Computed values

formula; symmetry; case; theory; ¹⁷O Fermi contact term [MHz]; oxygen-17 anisotropic hyperfine constant b, defined by A∥ = a + 2b [MHz]; electric quadrupole interaction constant eQV_zz/h of O-17 [MHz]; spin-up minus spin-down electron count in the atom's Voronoi cell [electrons]
InGaZnO4; P2/m; Li on Zn's site next to N on O's site, Ga and Zn ordered in rows, charge -1, spin 1/2, on the O site with 2 Ga and 2 Zn at a mean 2.03 Å, about Cs symmetry, nucleus: O with 1 Ga at 2.00 Å and 3 In at 2.19 to 2.21 Å, 2.79 Å from the atom with the most spin, mean of 2 alike; PBEsol on HSE06 geometries; -5.47; -5.12; -1.02; 0.029